Computed values

compound & system & theory & remark & principal ¹⁰¹Ru hyperfine coupling constant of smallest magnitude [MHz] & A(¹⁰¹Ru) principal component of intermediate magnitude [MHz] & largest-magnitude principal value of the ¹⁰¹Ru hyperfine tensor [MHz] & core-polarization part of the isotropic ¹⁰¹Ru hyperfine coupling [MHz] \\
\hline
m-hafnium oxide & interstitial ruthenium (Ruᵢ), charge -1, spin 1/2, about C1 symmetry, nucleus: Ru with 4 O at 2.04 to 2.28 Å and 5 Hf at 2.59 to 2.76 Å, part of the defect and with the most spin & HSE06 & transition-metal guests' couplings missed their lab check; this charge is never the stable one; the orbital term is left out, and may be large & -86.0 & -108 & -168 & 17.9 \\